Bi substituting for Pt in Pt2Si in I4/mmm (1 in 32) was studied in MACE-MPA-0 (machine-learned potential) (remark: doubtful), where its energy of substitution equals 3.17 eV. Within PET-MAD-S 1.6+D3(BJ) (machine-learned potential), a silicon-on-germanium substitution (SiGe) in stannite copper cadmium germanium sulfide (sublattice concentration 1/4) is found to have an energy of substitution of -0.93 eV. An arsenic-on-tin substitution (AsSn) in tetragonal RuSn$_{2}$ in I4/mcm (sublattice concentration 1/16) was studied in BEEF-vdW (remark: doubtful: it includes the strain energy of another functional's geometry), where its energy of substitution equals 0.11 eV. A rhenium-on-gallium substitution (ReGa) in chalcopyrite silver gallium selenide in I-42d (sublattice concentration 1/8) was studied in MACE-MPA-0 (machine-learned potential), where its energy of substitution equals 3.38 eV. A tantalum-on-niobium substitution (TaNb) in orthorhombic NbPtSi in Pnma (sublattice concentration 1/8) was studied in vdW-DF2, where its energy of substitution equals 0.34 eV. A bismuth-on-palladium substitution (BiPd) in CsCl-type CuPd (sublattice concentration 1/16) was studied in PBEsol, where its energy of substitution equals 0.08 eV. A fluorine-on-oxygen substitution (FO) (site 1 of 11) in Magnéli phase O$_{11}$Ti$_{6}$ (sublattice concentration 1/22) was studied in r²SCAN, where its energy of substitution equals 0.37 eV. A niobium-on-tantalum substitution (NbTa) in monoclinic C$_{4}$TaWZr$_{2}$ in P2/m (sublattice concentration 1/4) was studied in PBEsol, where its energy of substitution equals 0.16 eV. Within PBEsol, a germanium-on-aluminum substitution (GeAl) (5-fold site) in tetragonal Al$_{3}$LaSi in I4mm (sublattice concentration 1/15) is found to have an energy of substitution of -0.27 eV. An indium-on-gallium substitution (InGa) (site 2 of 3) in tetragonal CuGa$_{4}$La$_{2}$Rh$_{3}$ in P-4m2 (sublattice concentration 1/16) was studied in SOGGA, where its energy of substitution equals 0.61 eV. A nickel-on-palladium substitution (NiPd) in tetragonal BaCa$_{3}$Pd in I4mm (sublattice concentration 1/5) was studied in PBEsol, where its energy of substitution equals 1.28 eV. Within optPBE-vdW, As substituting for S (site 3 of 4) in NbS2 in P-6m2 (1 in 24) is found to have an energy of substitution of 2.08 eV.